Calculated properties

compound & space group & case & theory & remark & maximum zone-center phonon frequency (no LO-TO splitting) [cm-1] \\
\hline
NbAu$_{5}$ & Cmmm, No. 65 & -1.6% uniaxial strain along [001] & MACE-MPA-0 (machine-learned potential) & doubtful: it relaxed to a cell whose proportions differ from the given one's by over 8%; without LO-TO splitting & 146 \\